Simulation summary

We ran RPBE on rhodium segregated at the Mo(001)∥TiN(001) coincidence interface (one solute atom per 0.79 nm², matched at 8:9 surface cells, rotated by 45°, TiN strained by -0.7% and -0.7%) (remark: the same calculation in r2SCAN missed its lab check; an idealized interface, with no sites tried inside the TiN) and found that its free-surface minus interface segregation energy per solute atom (Rice-Wang, negative = embrittling), with the solute on the Mo fracture surface is 0.81 eV.

When the Zr_Al–Ca_Al center in sapphire (alumina) (in its lowest form at each charge) is calculated with r2SCAN (remark: not checked against measurements), the relaxation volume at charge -1, Fermi level at the top of the valence band is 25.2 Å³ and the ΔV_rel (q = -1, EF = EC) is 17.2 Å³.

When TiI4 adsorbed on Si-terminated C54-TiSi2(111) precovered with 5.9 I per nm² (1.36 nm² cell) is calculated with RPBE//rev-vdW-DF2 (remark: the same calculation in rev-vdW-DF2 missed its lab check on clean surfaces; the layer has a lower arrangement that the search missed), the Ead (negative = bound) is 0.58 eV.

When SiH3N(CH3)2* → SiH2N(CH3)2* + H* on Co/Si-terminated CoSi(100) with 2.6 acac per nm² (1.56 nm² cell, acac: acetylacetonate) is calculated with harmonic transition-state theory on RPBE//rev-vdW-DF2 (remark: it may split as it lands; may be too fast, as any rise to the separated fragments isn't counted; the reactant is unbound in this method, so this means little), the log10(kf/s⁻¹) at 200 °C is 0.2, the log10(kf/s⁻¹) at 300 °C is 1.9 and the log10(kf/s⁻¹) at 400 °C is 3.0.

We ran r2SCAN+rVV10 on the ligand transfer F* + AlCl3 → Cl* + AlFCl2, which hands Cl to a top Zn atom (originally bonded to 5 F) on ZnF2(110) (1.65 nm² cell) and found that its zero-point energy correction to the pre-reaction adsorption energy is 0.04 eV and its zero-point energy correction to the reaction energy, from separated reactants to separated products is 0.00 eV.

When Si on Al's site next to Ti on Al's site in wurtzite AlN in P63mc (charge +1, spin 1/2, about C1 symmetry, nucleus: Ti with 4 N at 1.95 to 2.06 Å, part of the defect and with the most spin) is calculated with HSE06 (remark: transition-metal guests' couplings missed their lab check; the orbital term is left out, and may be large), the ⁴⁷Ti anisotropic hyperfine coupling b (A∥ = a + 2b) is 15.9 MHz.

We ran r2SCAN+rVV10 on 2-atom Sn cluster on the Ag(111) surface (lowest flat-lying form) and found that its shortest Sn-Sn distance in the cluster is 2.87 angstrom, its nearest-neighbour distance to surface Ag is 2.80 angstrom, its net Bader charge of the cluster is 0.39 e, its cluster net spin magnetic moment from Hirshfeld analysis is 0.0 μB and its adhesion energy relative to the free cluster frozen in its supported geometry (positive = bound) is 4.16 eV.

When a Ga atom (bonded to 4 O; 3.55 Å from the defect) (the higher in coupling of 2 such) at interstitial H (charge +1; as a hydroxyl; nearest metals Zn at 2.4 Å, In at 2.5 Å, Zn at 2.6 Å, Ga at 2.8 Å and Zn at 3.5 Å) in amorphous In-Ga-Zn-O (In:Ga:Zn = 1:3:2) is calculated with r2SCAN (remark: such values missed their lab check; a learned potential made the glass), the ⁷¹Ga C_Q is 11.1 MHz and the quadrupolar asymmetry parameter ηQ is 0.82.

When the band of the O-H stretch of OH bonded to Hf and Si (one mode per cell) at the reacting site after the step O-Hf(OMe)3* + H2O → O-Hf(OH)(OMe)2* + MeOH (earlier: Hf(OMe)4 monomer binds at O-H and loses OMe as MeOH) on α-cristobalite SiO2(101) with 4.9 single silanols per nm² (1.6 nm² cell) is calculated with rev-vdW-DF2 (remark: not checked against measurements; the product may have lower forms), the infrared intensity per cell for polarization perpendicular to the surface is 10 km/mol.

When the reaction CH3CH2OH* → CH3CH2O* + H* on Ir(111) precovered with 3.1 acac per nm² (1.61 nm² cell, acac: acetylacetonate) is calculated with harmonic transition-state theory on r2SCAN+rVV10//rev-vdW-DF2 (remark: the same calculation in rev-vdW-DF2 missed its lab check on clean surfaces' barriers; the layer has a lower arrangement that the search missed; the layer rearranges into a lower form than its reference; the search may have missed a lower arrangement of the layer), the log10(kf/s⁻¹) at 200 °C is 6.7, the log10(kf/s⁻¹) at 300 °C is 7.8 and the log10(kf/s⁻¹) at 400 °C is 8.7.

When an In atom (with a share of the trapped electrons; neighbours O at 2.10, 2.14, 2.21 and 2.57 Å; nearest metal Ga at 2.67 Å; 1.56 Å from the defect) at an O vacancy with one H 2.0 Å away (charge -1; as H on metal; the missing O was bonded to 1 In and 2 Ga; the metals nearest to the vacant site are Ga at 1.5 Å, In at 1.6 Å, Ga at 2.3 Å, Ga at 3.3 Å and Zn at 3.6 Å) in amorphous In-Ga-Zn oxide (In:Ga:Zn = 1:4:1) is calculated with HSE06 on r2SCAN geometries (remark: such values missed their lab check, which had only other elements; a learned potential made the glass; metals trap two of the electrons, and in HSE06 such forms are almost never as stable as charge +1), the indium-115 quadrupolar coupling C_Q is -312 MHz and the quadrupolar asymmetry parameter ηQ is 0.43.

We ran r2SCAN on HSE06 geometries on Be on C's site next to N on C's site in C in Fd-3m (charge 0, spin 1/2, about Cs symmetry) and found that its net unpaired spin on all beryllium atoms combined is 0.10 electrons, its net unpaired spin on all carbon atoms combined is 0.90 electrons and its net unpaired spin on all nitrogen atoms combined is 0.00 electrons.

We ran PBEsol on F solute atom in the [001]-tilt Σ5 (210) symmetric grain boundary of bcc Mo (one solute atom per 0.89 nm²) (remark: only its sign in r2SCAN was checked against measurements) and found that its change in Griffith work of interfacial separation per solute atom (Rice-Wang, negative if embrittling), solute kept at the site where cleavage finds it is -3.23 eV.

When Cu(cod) adsorbed on Al/Cu-terminated η2-CuAl(001) (axes b < c < a) (cod: 1,5-cyclooctadiene) is calculated with optB88-vdW//rev-vdW-DF2 (remark: the same calculation in rev-vdW-DF2 missed its lab check), the formation energy with Cu(s), CH4(g) and H2(g) as reference states is 7.17 eV.

When H_i in zinc-blende ZnS in No. 216 (net spin 0 μB at charge +1 and 1 μB at charge 0) is calculated with DD-r2SCAN (remark: a lower electronic state was found; one charge is never the lowest (negative U); one vibration describes it poorly; such values missed their lab check), the Huang–Rhys factor in charge state +1, starting from the geometry of charge state 0 is 120, the effective phonon frequency ħΩ for charge state +1 in the +1/0 configuration coordinate diagram is 27 meV and the effective phonon frequency ħΩ for charge state 0 in the +1/0 configuration coordinate diagram is 27 meV.

We ran r2SCAN with a full core hole on an O atom (neighbours Zn at 1.91 Å (which has 4 O), Zn at 1.91 Å (4 O), Zn at 1.95 Å (4 O)) in amorphous Ga-Zn-O with Ga:Zn = 1:2 (defect-free, quenched sample 4, 1 eV broadening, energy scale calibrated to ZnO's measured peak) (remark: such values missed their lab check; a learned potential made the glass) and found that its O K-edge absorption threshold (taken at a cross-section of 0.25 Mb) is 531.69 eV, its intensity-weighted mean energy of the O K-edge absorption (528–548 eV) is 538.41 eV, its energy position of peak 1 of 4 in the O K-edge X-ray absorption near-edge structure is 533.9 eV, its energy of the 2nd of 4 peaks in the O K-edge XANES is 536.4 eV, its energy of the 3rd of 4 peaks in the O K-edge XAS spectrum is 540.7 eV and its photon energy of the 4th of 4 absorption maxima at the oxygen K edge is 544.7 eV.